Simulation summary

compound	space group	theory	result
Rh2Sn3	P63/mmc	the bands' velocities (r2SCAN, with PBEsol's spin-orbit correction)	ħω_p (r2SCAN, incl. any SOC correction) 5.22 eV
BaGe2O5	Cmce	AMSET without the carriers' screening of phonons (r2SCAN's bands fitted to HSE06's, with spin-orbit coupling)	n-type carrier mobility at 900 K computed with AMSET 10 cm2/V·s; AMSET power factor at 900 K and optimal electron doping 2.2 μW/(cm K²); AMSET-predicted Seebeck coefficient α at 900 K for 10¹⁹ cm⁻³ electron doping -290 uV/K; peak dimensionless figure of merit for electron carriers at 900 K with an assumed phonon thermal conductivity κ$_{ph}$ 0.17; μ$_{e}$ (AMSET, 900 K, second-best axis) 11 cm2/V·s; intrinsic electron–polar-phonon scattering rate at 900 K 490.1 per ps